Calculated properties

| crystal | space group | case | method | remark | result |
|---|---|---|---|---|---|
| TiN | Fm-3m | dissolved Pd, rich limits set by the pure elements or spontaneous vacancies, ignoring other compounds | r²SCAN | this method missed its lab check | equilibrium activation energy of diffusion by N vacancies, from its most stable site (Ti-rich) 3.56 eV; equilibrium activation energy of diffusion by N vacancies, from its most stable site (N-rich) 8.95 eV |
| tantalum nitride | P-6m2 | solute Ni atoms, rich limits set by the pure elements or spontaneous vacancies, ignoring other compounds | RPBE on r²SCAN geometries | the same calculation in r2SCAN missed its lab check; may not be converged with the cell's size; this route is in doubt | equilibrium activation energy of diffusion by N vacancies, from its most stable site (Ta-rich) 6.08 eV; equilibrium activation energy of diffusion by N vacancies, from its most stable site (N-rich) 11.75 eV |
| zirconium nitride | Fm-3m | solute Mn atoms, rich limits set by the pure elements or spontaneous vacancies, ignoring other compounds | r²SCAN | this method missed its lab check | equilibrium activation energy of diffusion by N vacancies, from its most stable site (Zr-rich) 4.49 eV; equilibrium activation energy of diffusion by N vacancies, from its most stable site (N-rich) 11.14 eV |
| NbN | P-6m2 | dissolved Al, rich limits set by the pure elements or spontaneous vacancies, ignoring other compounds | RPBE on r²SCAN geometries | the same calculation in r2SCAN missed its lab check; this route is in doubt | equilibrium activation energy of diffusion by N vacancies, from its most stable site (Nb-rich) 7.94 eV; equilibrium activation energy of diffusion by N vacancies, from its most stable site (N-rich) 13.67 eV |